DFT results

At the transition-state theory on r²SCAN+rVV10 level, the reaction Si3H8(g) → SiH(SiH3)2* + H* (dissociative adsorption; SiH(SiH3)2 goes to the Ge atom and H to the Si atom) at the two atoms of one dimer (bare Si and bare Ge) on adsorbate-free Si(001)-(2×1) (surface supercell of 2.36 nm²) (remark: this method missed its lab check on barriers) shows a lg(r/s⁻¹) per free surface site, gas → TS, 1 Torr, 400 °C of 3.8, a lg(r/s⁻¹) per free surface site, gas → TS, 1 Torr, 600 °C of 2.9, a lg(r/s⁻¹) per free surface site, gas → TS, 1 Torr, 800 °C of 2.4, a lg(r/s⁻¹) per free surface site, gas → TS, 1 Torr, 1000 °C of 2.1, a log₁₀ of the first-order rate constant for reaction from the adsorbed state, in s⁻¹, at 400 °C of 9.9 and a log₁₀ of the first-order rate constant for reaction from the adsorbed state, in s⁻¹, at 600 °C of 10.3.
According to transition-state theory on r²SCAN+rVV10, the reaction GaCl3(g) + H* → GaCl2* + HCl(g) (exchange with a surface group; the two bonds swap partners) at a surface Si atom on hydrogen-terminated Si(111) surface (surface supercell of 1.15 nm²) (remark: not checked against measurements) has a lg(r/s⁻¹) per free surface site, gas → TS, 1 Torr, 400 °C of -3.5, a lg(r/s⁻¹) per free surface site, gas → TS, 1 Torr, 600 °C of -2.1, a lg(r/s⁻¹) per free surface site, gas → TS, 1 Torr, 800 °C of -1.2, a lg(r/s⁻¹) per free surface site, gas → TS, 1 Torr, 1000 °C of -0.6, a log₁₀ of the first-order rate constant for reaction from the adsorbed state, in s⁻¹, at 400 °C of 3.5 and a log₁₀ of the first-order rate constant for reaction from the adsorbed state, in s⁻¹, at 600 °C of 5.7.